Computed values

| Formula | Symmetry | System | Functional | Mean atomic volume [Å³ per atom] |
|---|---|---|---|---|
| HfZr2TiO8 | P-4m2 | at a pressure of 4 GPa | r2SCAN meta-GGA | 10.7 |